Computed values

- Ge6 N1 Nb10 (space group #162): r²SCAN DOS at the Fermi level 0.59 per eV per atom
- Al4 Au8 Ca1 (space group #139): r²SCAN DOS at the Fermi level 0.29 per eV per atom
- Ag2 As1 Se4 Tl1 (space group #23): r2SCAN+rVV10 DOS at the Fermi level 0.023 per eV per atom
- Cu1 Ga2 Y1 (space group #166): r²SCAN DOS at the Fermi level 0.34 per eV per atom
- ZrPdPtAl (space group F-43m): r²SCAN DOS at the Fermi level 0.57 per eV per atom
- Cu2 Sc1 Y1 (space group #123): r²SCAN DOS at the Fermi level 0.57 per eV per atom
- Au1 Cu1 Nb1 Ti1 (space group #99): r²SCAN DOS at the Fermi level 0.59 per eV per atom
- Cu1 In4 Mg1 S8 (space group #160): r²SCAN DOS at the Fermi level 0.33 per eV per atom
- Ca2Au3ZnSn4 (space group P-4m2): r²SCAN DOS at the Fermi level 0.28 per eV per atom
- Au5 Ga4 Ni1 (space group #12): r²SCAN DOS at the Fermi level 0.35 per eV per atom
- Ta6MnSn2 (space group P-62m): r²SCAN DOS at the Fermi level 0.57 per eV per atom
- B2 Ge4 Ni9 (space group #121): r²SCAN DOS at the Fermi level 0.37 per eV per atom